Computed values

GaBP2 (P-4m2), -1% uniaxial strain along [001]; MN12-SX; theoretical band gap: 1.16 eV
Ba3SrTa2Se9 (P-3m1); DD-r2SCANH; theoretical band gap: 1.01 eV